r2SCAN gives the orthorhombic In4Ir2Y5 (010) surface in Pbam, #55 (Y termination above In) a work function of 3.1 eV.
r2SCAN with HSE06 band edges predicts that interstitial Mg in ilmenite-type MgSnO3 in R-3 (in the growth that favours it most) (remark: further charges may be stable) has a formation energy with Fermi level in mid gap of 0.78 eV.